r2SCAN shifted to the HSE06 gap run on Ca2LuSbO6 in R-3 finished: direct absorption onset at α = 1 μm⁻¹ = 5.90 eV, theoretical energy difference ΔE (absorption onset minus band gap) = 0.31 eV, direct absorption onset at α = 10 μm⁻¹ = 6.49 eV, absorption coefficient at 589 nm from direct transitions = 0.00 per μm, limiting efficiency of a 0.5-micrometre-thick solar cell based on the direct absorption spectrum = 0.0 %
r2SCAN+rVV10 run on Sr2UNpS6 in P21/c finished: energy above the ground-state hull = 39 meV per atom, E_coh = 5.41 eV atom⁻¹, ρ = 5.35 g cm⁻³, spin-orbit-corrected formation energy per atom = -2.081 eV atom⁻¹